First-principles data

Within HSE06, the (111) surface of AlMo4S8 in F-43m (ending in Mo over 3 S, from the bulk band edges) is found to have an electron affinity of 2.76 eV. Within r2SCAN+rVV10, the (101) Ag2CdSiTe2Se2 surface in #42 (outermost layer 2 Te, subsurface Se, from the bulk band edges) is found to have an electron affinity of 4.78 eV. Within r2SCAN+rVV10, the (011) Bi2ZnF12 surface in #2 (outermost layer F, subsurface F and F, from the bulk band edges) is found to have an electron affinity of 8.38 eV. Within HSE06, the (01-12) 3R-CuCrO2 surface (outermost layer O, subsurface CuCr, from the bulk band edges) is found to have an electron affinity of 2.39 eV. Within r2SCAN+U, the (001) Ba2YMoO6 surface in #2 (outermost layer O, subsurface 2 Ba, from the bulk band edges) is found to have an electron affinity of 1.52 eV. Within r2SCAN, the (100) KBiP2S6 surface in #4 (outermost layer S, subsurface S, from the bulk band edges) is found to have an electron affinity of 3.62 eV. the (10-2) CuNb3O8 surface in #14 (outermost layer O, subsurface CuO, from the bulk band edges) was studied in HSE06, where its electron affinity equals 5.34 eV. Within HSE06, the (110) CdAs2 surface in #98 (outermost layer a half-occupied layer of Cd, subsurface 2 As, from the bulk band edges) is found to have an electron affinity of 3.58 eV.